First-principles data

| compound | symmetry | theory | mean electron mass by G0W0 [mₑ] |
|---|---|---|---|
| Ti2SnO6 | P42/mnm | G0W0@r²SCAN, with spin-orbit coupling where it matters, averaged at 300 K, over all directions | 1.211 |
| MgCN2 | R-3m | G0W0@r²SCAN, with spin-orbit coupling where it matters, averaged at 300 K, over all directions | 0.731 |